First-principles data

monoclinic HfPt2S2Se4 (space group #12), atomically thin sheet, 2 layers by HISS+SOC (remark: doubtful: the cells may differ in a second way, such as a distortion that only some of them made, so their differences needn't come from the stated change) => calculated direct gap E_g,dir 2.179 eV
Mg2ZnN2 (space group I4/mmm), (110) surface, 11.1 Å film by HSE03 => calculated direct gap E_g,dir 1.709 eV